Computed values

Crystal	Space group	Case	Theory	Theoretical smallest direct gap [eV]
K2LiAg3V2O8	P-4	biaxially strained by +2% in the (001) plane, cell otherwise fixed	HSE06	3.136